{"formula": "tetragonal ordered Mg0.5Cd0.5Sn4Te5", "sg": "P4/m, tetragonal", "xc": "r²SCAN", "remark": "doubtful", "average DOS within approximately ±0.4 eV of the Fermi level [states/eV per atom]": 0.102}
{"formula": "tetragonal RhAg2Zn3", "sg": "P4/mmm, tetragonal", "xc": "HSE03", "average DOS within approximately ±0.4 eV of the Fermi level [states/eV per atom]": 0.215}